Computed values

ωB97M-V//ωB97X-D3(BJ) run on the gas-phase dissociation SiHCl3⁻ → SiHCl2⁻ + Cl (remark: not checked against measurements) finished: D(0 K) = 2.78 eV
ωB97M-V//ωB97X-D3(BJ) run on NiPr₂ neutral loss (InCl₂(NiPr₂)⁻ → InCl₂⁻, gas phase) (remark: not checked against measurements) finished: D(0 K) = 0.88 eV
ωB97M-V//ωB97X-D3(BJ) run on reaction Hf(OH)⁺(g) → Hf⁺(g) + OH(g) (remark: not checked against measurements; spin-contaminated; an atom's spin-orbit lowering may be too small) finished: D(0 K) = 5.67 eV
ωB97M-V//ωB97X-D3(BJ) run on OH neutral loss (Cd(OH)₂⁻ → Cd(OH)⁻, gas phase) (remark: not checked against measurements) finished: D(0 K) = 2.45 eV
ωB97M-V//ωB97X-D3(BJ) run on RhCl(CO)₃⁺ → Cl⁺ + Rh(CO)₃ in the gas phase (remark: not checked against measurements) finished: D(0 K) = 7.76 eV
ωB97M-V//ωB97X-D3(BJ) run on the gas-phase dissociation GaH3⁻ → GaH2 + H⁻ (remark: not checked against measurements) finished: D(0 K) = 2.89 eV
ωB97M-V//ωB97X-D3(BJ) run on fragmentation of gaseous BiH₂⁺ to BiH⁺ and a neutral H atom (remark: not checked against measurements) finished: D(0 K) = 2.01 eV
ωB97M-V//ωB97X-D3(BJ) run on the gas-phase dissociation Si2H6⁺ → Si2H5⁺ + H (remark: not checked against measurements) finished: D(0 K) = 1.71 eV
ωB97M-V//ωB97X-D3(BJ) run on fragmentation of gaseous SbF₂Cl⁺ to SbFCl⁺ and a neutral F atom (remark: not checked against measurements) finished: D(0 K) = 1.95 eV
ωB97M-V//ωB97X-D3(BJ) run on the gas-phase dissociation Si(CH2SiMe3)F3⁻ → SiF3⁻ + CH2SiMe3 (remark: not checked against measurements; the ion is at best metastable; a dipole-bound anion wouldn't show in this basis) finished: D(0 K) = 1.10 eV
ωB97M-V//ωB97X-D3(BJ) run on fragmentation of gaseous Si₂F₆⁺ to SiF₃SiF₂⁺ and a neutral F atom, parent molecule: hexafluorodisilane (remark: not checked against measurements) finished: D(0 K) = 3.37 eV
ωB97M-V//ωB97X-D3(BJ) run on the gas-phase dissociation CHCl=CHCl⁻ (much stretched) → CHCl⁻ + CHCl, parent molecule: (Z)-1,2-dichloroethylene (remark: not checked against measurements; a ground state's spin is unsure) finished: D(0 K) = 5.36 eV